Q: What does HSE give for an interstitial zinc atom in B3 aluminum arsenide (at the energy minimum of the migration path) (remark: not checked against measurements)?
A: The one third of the trace of the isotropic elastic dipole tensor, Tr(P)/3, in the +2 charge state with the Fermi energy at the valence-band edge (positive if the defect expands the lattice) is 6.1 eV.